1. wurtzite CdS [P63mc]: DFT-PBEsol E_form -0.64 eV per atom; vs observed: formation enthalpy -161.9 kJ/mol, or -0.839 eV/atom (single crystal, 298 K)
2. rhombohedral TiNbCN [R3m, no. 160]: DFT-PBEsol unit cell dimension a 3.060 Å, unit-cell edge length c 15.09 Å, mass per unit volume 6.788 g/cm³, ⟨d_NN⟩ 2.145 Å
3. rhombohedral FePO3 [R3m, no. 160], -1.5% biaxial strain in (0001), no Poisson relaxation: DFT-PBEsol (remark: doubtful) strain energy 6.094 meV/atom
4. orthorhombic SrSc2TiO6 [Imm2, no. 44]: rigid-ion Morse (force field) (remark: without LO-TO splitting) top zone-centre optical mode 829 1/cm
5. tetragonal Sr2HfSnO6 [P4/m, no. 83]: DFT-PBE mass per unit volume 6.812 g/cm³, ⟨d_NN⟩ 2.193 Å, unit cell dimension a 5.762 Å, unit-cell edge length c 4.174 Å, average Sn-site bond length (6 nearest neighbors) 2.080 Å
6. rhombohedral BiCoO3 [R3c, no. 161], biaxial ε_∥ = -2%, (0001) plane: DFT (LDA) (remark: doubtful: the average over energy may be far from the value at the Fermi level itself, and can even change the other way) electronic DOS in a window of about ±0.2 eV centered on the Fermi energy 0.363 states/eV per atom
7. rhombohedral Hf2W2C3 [R-3m, no. 166], ε = +1.5% along [0001], all other strain components zero: PET-OMat-S (machine-learned potential) strain energy 3.278 meV/atom, uniaxial tensile stress (negative in compression) 5.559 GPa
8. orthorhombic ZrMo7Si8 [Pmmm, no. 47]: DFT (LDA) electronic DOS in a window of about ±0.4 eV centered on the Fermi energy 0.677 states/eV per atom
9. tetragonal TiRuIrAl [P4mm, no. 99], biaxial ε_∥ = +3.6%, (110) plane: DFT-PBE volume per atom 14.9 Å³/atom
10. tetragonal KLi2AsO4 [I-42m, no. 121]: SevenNet-l3i5 (machine-learned potential) Voigt–Reuss–Hill shear modulus 28.54 GPa, VRH Young's modulus 71.94 GPa, stiffness matrix element C11 98.27 GPa, stiffness matrix element C12 41.50 GPa, stiffness matrix element C13 31.67 GPa, stiffness matrix element C33 60.67 GPa
11. tetragonal NbAs [I4_1md, no. 109]: WC Voigt–Reuss–Hill shear modulus 94.80 GPa, VRH Young's modulus 241.2 GPa, stiffness matrix element C11 289.2 GPa, stiffness matrix element C12 152.8 GPa, stiffness matrix element C13 121.3 GPa, stiffness matrix element C33 234.8 GPa
12. trigonal HfTe2 [P-3m1, no. 164], biaxial ε_∥ = -1%, (0001) plane: PBE+D3(BJ) electronic DOS in a window of about ±0.2 eV centered on the Fermi energy 0.308 states/eV per atom, mean magnitude of the group velocity on the Fermi surface 5.405 10⁵ m/s, strain energy 1.575 meV/atom, mean biaxial stress (tension positive) -0.895 GPa
13. α-CoSO4, biaxial ε_∥ = +2.4%, (100) plane: DFT-PBE magnetic moment 0.50 μ_B/atom
14. orthorhombic ordered LiFeP0.25As0.75 [Amm2, no. 38]: MACE-MPA-0 (machine-learned potential) bulk modulus 69 GPa
15. tetragonal NbO2 [I4_1/amd, no. 141], pressurized to 6 GPa: rSCAN electronic DOS in a window of about ±0.2 eV centered on the Fermi energy 0.221 states/eV per atom
16. SnAlAsSe [P4/mmm]: DFT-PBE elastic-constant Debye temperature T_D 301.8 K
17. CoTe2, freestanding sheet, both in-plane lattice constants changed by +2%: DFT-PBE electron work function 4.97 eV
18. trigonal Cu3Se2Te [P3m1, no. 156]: DFT-PBEsol unit cell dimension a 3.969 Å, unit-cell edge length c 17.89 Å, mass per unit volume 6.479 g/cm³, ⟨d_NN⟩ 2.424 Å
19. cubic ordered Sn0.125Si0.375Ge0.5 [P-43m, no. 215], -2.25% biaxial strain in (111), no Poisson relaxation: DFT (LDA) calculated bandgap 0.26 eV
20. hexagonal La2O3 [P-3m1]: GW (G0W0@PBE) calculated E_g (direct) 5.598 eV; vs observed: La2O3 (C-form, Ia-3): optical gap 5.6 eV (film, onset of strong absorption, UV absorption edge)
21. monoclinic ScGa2AlO6 [Cm, no. 8]: DFT-PBE average Sc-site bond length (6 nearest neighbors) 2.119 Å
22. wurtzite BeTe [P63mc]: DFT-PBEsol volume per atom 22.1 Å³/atom
23. cubic MoGe [P2_13, no. 198]: DFT-PBE electronic DOS in a window of about ±0.4 eV centered on the Fermi energy 0.721 states/eV per atom, Γ-point frequency of the computational cell's topmost phonon branch 296.2 1/cm
24. SrCuNiAs2 [I-4m2], -3% uniaxial strain along [100]: SevenNet-0 (machine-learned potential) volume per atom 18.9 Å³/atom